Computed values

With DFT-LDA, we obtain for orthorhombic Ca5YAg3 (Amm2) (remark: doubtful: it includes the strain energy of another functional's geometry) an excess enthalpy over a mechanical mixture of P-62m Ca2Ag and P-62m Y2Ag of 35.77 meV per atom.